DFT results

| Crystal | Symmetry | Method | Remark | Formation enthalpy [eV atom⁻¹] |
|---|---|---|---|---|
| Ta2W4Nb | R-3m | hybrid DFT (HSE06) | doubtful: it includes the strain energy of another functional's geometry | -0.1 |